4H-SiC in P6₃mc, No. 186, Os substitutional on Si, 4H polytype, charge +1, spin 1/2, on the quasi-cubic site of Si, about Cs symmetry, nucleus: Si with 4 C at 1.88 to 1.90 Å, 3.15 Å from the atom with the most spin; DD-PBE0 on HSE06 geometries (remark: the isotropic part lacks core polarization); isotropic ²⁹Si hyperfine coupling a 3.24 MHz; axial ²⁹Si hyperfine coupling b (A∥ = a + 2b) -0.33 MHz